Simulation summary

Formula; Symmetry; System; Method; Remark; Result
γ-InSe; R3m, #160; point defect O_Se, on the 3a site with 3 In neighbours at a mean 2.65 Å; DD-RSH-CAM; -; "d_min(O–In), q = 0 2.12 Å; oxygen displacement from the lattice site in the 0 charge state 0.80 Å"
gas-phase dissociative ionization e⁻ + SbEtCl2 → SbEtCl⁺ + Cl + 2 e⁻; -; -; ωB97M-V//ωB97X-D3(BJ); not checked against measurements; thermochemical threshold E_th(0 K) 11.27 eV